DFT results

PBEsol on r2SCAN geometries run on NiAl (Pm-3m), Cu on Al's site (remark: not checked against measurements) finished: solution energy of Cu relative to bulk Cu and bulk Al = 1.15 eV
transition-state theory on optB88-vdW//r2SCAN+rVV10 run on bare TiN(100), reaction Ru(dmbd)(CO)3 → Ru(dmbd)(CO)2* + CO* (Ru(dmbd)(CO)3 = tricarbonyl(2,3-dimethylbutadiene)ruthenium) at a full inhibitor layer of pyridine (bound by pyridine → C5H4N* + ½ H2; 4.5 per nm²), less one molecule per cell,, 1.78 nm² cell, gas at 10 Pa (remark: not checked against measurements; its electronic state is in doubt; the product can fall back, so it assumes a further step that takes 1 s; with estimated vibrations) finished: lg(r_net / s⁻¹) per site, competing pathways excluded, T = 150 °C = -16.2, lg(r_net / s⁻¹) per site, competing pathways excluded, T = 250 °C = -16.2, lg(r_net / s⁻¹) per site, competing pathways excluded, T = 350 °C = -16.2
LAK on r2SCAN geometries run on amorphous oxide with a metal composition of In:Ga:Zn = 5:1:3, O atom (bonded to 3 In and 1 Zn; 3.83 Å from the defect) at interstitial H (charge +1; as a hydroxyl; nearest metals Zn at 2.3 Å, Zn at 2.6 Å, In at 2.6 Å, In at 2.6 Å and Ga at 2.8 Å) (remark: such values missed their lab check; a learned potential made the glass) finished: ¹⁷O quadrupole coupling C_Q (eQV_zz/h) = -2.13 MHz
r2SCAN with HSE06 band edges run on InAl7N8 (Cm, no. 8), iron on the indium site, ordered alloy, Fe and In chemical potentials of -0.05 and 0 eV, respectively, referenced to the pure elements (remark: not checked against measurements) finished: E_form at the VBM (q = +2) = -1.41 eV, E_form at the VBM (q = +1) = -1.04 eV, E_form at the VBM (q = 0) = -0.16 eV, E_form at the VBM (q = -1) = 3.53 eV, formation energy ΔE_f with the Fermi level at the center of the bandgap = -0.16 eV